Simulation summary

* Ir(CH2CHCH2)(CH2CCH2) adsorbed on the Ir(111) surface: r²SCAN+rVV10//rev-vdW-DF2 (remark: the same calculation in rev-vdW-DF2 missed its lab check) formation energy E_f with respect to solid iridium and gaseous CH4 and H2 5.18 eV
* a-Al2O3/β-Ga2O3(-201), O atom (bonded to 3 Ga at 1.78 to 1.94 Å; 2.9 Å from the defect's centre; 1.3 Å into the β-Ga2O3 from the interface) at an O vacancy with added F (charge +1; 1.1 Å into the β-Ga2O3 from the interface) in a stack: r²SCAN ΔSCF on HSE06 geometries (remark: atoms' shifts narrowly missed their lab check; one small model of the interface; the glass has partly ordered) core-level O 1s binding-energy shift (relative to the mean line inside the β-Ga2O3 without the defect) 0.51 eV
* a-Al2O3 (7.2 OH/nm²), reaction O-H* + InMe3 → O-InMe2* + CH4 (InMe3 = trimethylindium), supercell area 1.11 nm², p_gas = 10 Pa: transition-state theory on r²SCAN+rVV10 (remark: this method missed its lab check on sticking probabilities; includes a surface proton's move; one patch of a glass that a learned potential made; the slab has a lower form; with estimated vibrations) activation energy of the reaction from the adsorbed state, from the local Arrhenius slope at 250 °C 0.27 eV, log10 of the frequency factor for reaction of the adsorbed molecule in s⁻¹ at 250 °C 13.0, log10 of the rate constant from the adsorbed state in s⁻¹ at 250 °C 10.4
* hydroxylated monoclinic ZrO2 (-111) surface with a bridging OH density of 4.5 nm⁻², reaction HfCl4 → HfCl3* + Cl*, in-plane cell area 1.33 nm²: HSE06-D3(BJ)//r²SCAN+rVV10 (remark: r2SCAN+rVV10 missed its lab check on barriers; an unconfirmed saddle; the saddle may be that of another motion) E_TS relative to the separated reactants -2.54 eV
* uncovered (110) face of tungsten, surface W atom (bonded to H and 10 W; level with the adsorbate-free surface's top heavy atom; one of 2 alike) beside reacted SiHMe3 (split into C3H9Si (on W) and H (on W)), adsorbate coverage of 0.88 per nm²: r²SCAN ΔSCF on r²SCAN+rVV10 geometries (remark: its lab check passed, but had no case like this; other products may be lower) W 4f7/2 BE (vs. E_F, one-point calibration to experiment) 31.20 eV, W 4f7/2 BE shift from the substrate signal -0.19 eV, initial-state part of BE(W 4f7/2) − BE(substrate W 4f7/2) -0.02 eV, final-state (screening) contribution to the W 4f7/2 binding energy shift from the substrate line -0.17 eV
* C solute at the CSL-matched Mo(110)‖Ru(0001) interface, Γ = 1/1.05 atoms/nm², 15:16 interface supercell, twisted by 24.7°, Ru lattice strained 3% and 0.9%: r²SCAN (remark: not checked against measurements; an idealized interface, with no sites tried inside the Ru) interstitial-solute segregation energy to the Mo fracture surface from bulk molybdenum (negative for favorable segregation) -1.70 eV
* reaction Si(SH)3(g) + e⁻ → Si(SH)2⁻(g) + SH(g): ωB97M-V//ωB97X-D3(BJ) (remark: not checked against measurements) thermochemical onset at 0 K 1.19 eV
* first transition state in the aqueous cleavage of the Si-O bond of Si(CH3)(OCH3)(CH2OC(O)(C(CH3)(=CH2)))-OCH3 by acid hydrolysis with H3O⁺, 3 further explicit waters, etchant at 1 mol/L, associative path; at this point: Si-O forms and H transfer: B3LYP-D4/C-PCM distance between the central Si and the leaving O 1.790 Å, magnitude of the unstable-mode frequency 96 cm⁻¹, length of the forming Si–O bond 2.450 Å, angle between the incoming and leaving groups at the reaction center 177 deg
* single-layer MoS2 nanosheet, one impact of a neutral 25 eV Ar atom, incident along the normal, on a line that passes 1.44 Å from S at the top and 1.89 Å from S at the top, slab at 0 K, at the moment of the greatest force on the projectile: PBEsol on r²SCAN geometries (remark: not checked against measurements; one trajectory, not a mean) potential energy V (zero for the slab at rest with the projectile far away) 9.29 eV
* coincidence interface of RuAl(110) with Ta-terminated WC-type TaN(0001), domain-matched at 6:10 surface unit cells, 24.7° twist, TaN carrying strains of 1.6% and -0.5%: r²SCAN+rVV10 (remark: not checked against measurements; an idealized interface) cleavage energy within the RuAl, with the interfacial RuAl layer remaining attached 4.79 J m⁻²
* Ru4Si3 (Pnma, no. 62): rev-vdW-DF2 enthalpy of formation at 298 K (harmonic approximation) -0.491 eV/atom
* InGaZnO4 (amorphous, quench rate = 270 K/ps), In atom (bonded to 5 O; to 6 O without the defect; 2.79 Å from the defect) at interstitial H (charge +1; as a hydroxyl; nearest metals Ga at 2.4 Å, In at 2.6 Å, In at 2.8 Å, Zn at 2.9 Å and Ga at 3.1 Å): HSE06 on r²SCAN geometries (remark: such values missed their lab check, which had only other elements; a learned potential made the glass) C_Q(¹¹⁵In) -298 MHz
* uncovered (0001) face of ruthenium, surface Ru atom (bonded to 9 Ru, and to Ta of the adsorbate; level with the adsorbate-free surface's top heavy atom) beside the adsorbed product of the step TaCl5 → TaCl4* + Cl*, adsorbate coverage of 0.99 per nm²: r²SCAN ΔSCF on r²SCAN+rVV10 geometries (remark: its lab check passed, but had no case like this; the product may have lower forms) Ru 3d5/2 BE (vs. E_F, one-point calibration to experiment) 279.73 eV, Ru 3d5/2 BE shift from the substrate signal -0.27 eV, initial-state part of BE(Ru 3d5/2) − BE(substrate Ru 3d5/2) -0.41 eV, final-state (screening) contribution to the Ru 3d5/2 binding energy shift from the substrate line 0.14 eV
* ThCr2Si2-type SrCo2Si2 (I4/mmm, no. 139), cell and coordinates from the r²SCAN meta-GGA: PBEsol + Boltzmann transport with a constant relaxation time (remark: the same calculation in r2SCAN missed its lab check on Hall coefficients for a constant mean free path; the mean Hall coefficient's sign depends on the scattering that is assumed) ordinary low-field Hall coefficient R_H for B ∥ a at 295 K (negative for electrons) 4.11 ×10⁻¹⁰ m³/C, low-field ordinary Hall coefficient R_H at 295 K for B ∥ c -2.28 ×10⁻¹⁰ m³/C, orientationally averaged weak-field ordinary Hall coefficient at 295 K 1.98 ×10⁻¹⁰ m³/C
* beta-SiC, Cl(C) defect, optimal growth conditions for doping, Cl at -1.8 eV and C at -0.59 eV on a chemical-potential scale where the pure elements are 0: r²SCAN with HSE06 band edges + a hydrogenic model with r²SCAN's band mass (remark: not converged with the cell's size; not checked against measurements) formation energy in the 0 charge state with the Fermi level at the valence band maximum 6.54 eV
* Ti (P63/mmc, no. 194), O(i) defect, ground-state site, O–Ti coordination number 6, oxygen uptake from H2O with H2 evolution: r²SCAN (remark: this method missed its lab check on heats of solution) solution energy without ZPE correction -3.57 eV, ZPE-corrected solution energy -3.78 eV